Calculated properties

1. AlN(0001) with its top Al layer fully capped by OH and H<sub>2</sub>O in a 3:1 ratio, surface O atom (bonded to 2 H and Al; donating an H bond to Cl, donating an H bond to O; level with the adsorbate-free surface's top heavy atom) beside reacted HCl (split into Cl (with no bond to the surface) and H (on O)), adsorbate coverage of 1.00 per nm²: r²SCAN ΔSCF on r²SCAN+rVV10 geometries (remark: its lab check passed, but had no case like this; the slab has an unscreened polarization field; the surface is metastable, as it has a lower form; the slab's own field lowers the top's lines by roughly 0.55 eV against the substrate's; other products may be lower) core-level O 1s binding energy (from the vacuum level of the adsorbate-free surface, calibrated to one measured line) 537.80 eV
2. Mo at the Σ3 (112) symmetric tilt boundary with a [1-10] tilt axis in fcc copper, on Cu sites, solute coverage 1.6 atoms/nm²: r2SCAN (remark: the functionals differ on the solute's moment) magnetic moment of the Mo solute 0.94 μB
3. decomposition of chemisorbed or physisorbed CH<sub>3</sub>CH<sub>2</sub>CH<sub>2</sub> to surface-bound CH<sub>3</sub>CHCH<sub>2</sub> and H on Al/Ru-terminated RuAl(110): rev-vdW-DF2 (remark: not checked against measurements) reaction energy (each species adsorbed separately) -0.48 eV
4. solid Cu(C10H12NO)2 (C10H12NO has SMILES CC(C)N=c1cccccc1[O-]), molecular solid, SG P41212, 4 f.u./primitive cell: r²SCAN+rVV10//rev-vdW-DF2 (remark: the same calculation in rev-vdW-DF2 missed its lab check on differences between like compounds) static sublimation energy (no vibrations) 161.3 kJ/mol, sublimation enthalpy at 298 K 157.1 kJ/mol
5. reaction Zr(CH2)* → Zr* + CH2* on Al-terminated D023-ZrAl3(110): rev-vdW-DF2 Zr-C distance in the transition state (breaking bond) 3.81 Å, magnitude of the transition state's imaginary frequency (rigid slab) 99 cm-1, net Bader charge on the adsorbate in the transition state -0.83 e, zero-point correction to the forward barrier -0.01 eV
6. amorphous In-Ga-Zn oxide (In:Ga:Zn = 5:1:3), O atom (bonded to 3 In and 1 Zn at 1.94 to 2.29 Å), defect-free, quenched sample 6: r2SCAN (remark: such values missed their lab check; a learned potential made the glass) quadrupole coupling C_Q of ¹⁷O 2.55 MHz, field-gradient asymmetry η 0.56
7. the transition state of the gas-phase ligand exchange SiH2I2 + SnCl4 → SiHClI2 + SnHCl3, singlet path: ωB97X-D3(BJ) Si-H distance (breaking bond) 1.63 Å, Si-H Mayer bond order (breaking bond) 0.49, Sn-Cl distance (breaking bond) 2.47 Å, Sn-Cl Mayer bond order (breaking bond) 0.59, Si-Cl distance (forming bond) 2.33 Å, Si-Cl Mayer bond order (forming bond) 0.66
8. amorphous oxide with a metal composition of In:Ga:Zn = 10:1:1, O atom (bonded to 4 In; 3.55 Å from the defect) at an O vacancy with one H 2.7 Å away (charge -1; as H on metal; the missing O was bonded to 3 In; the metals nearest to the vacant site are Ga at 1.6 Å, In at 2.1 Å, In at 2.1 Å, In at 2.2 Å and In at 3.9 Å): r2SCAN (remark: not checked against measurements; a learned potential made the glass; it may ionize in a larger cell; metals trap two of the electrons, and in HSE06 such forms are almost never as stable as charge +1; without the cell's charged background, about 0.2 eV higher per unit of positive charge; with the core hole its sign may differ) initial-state O 1s binding-energy shift (relative to its element's mean in the defect-free film) 0.20 eV, initial-state O 1s binding-energy shift (relative to the same atom without the defect) 0.03 eV